Computed values

Formula	Space group	Case	experiment	Theory	Result
AlB2-type TiB2	P6/mmm	-	band gap = 0 eV (a metal, no gap)	GGA-PBE	theoretical band gap 0.00 eV
B3 beryllium selenide	-	-2.4% [110] uniaxial strain	-	SCAN	volume 16.9 Å³/atom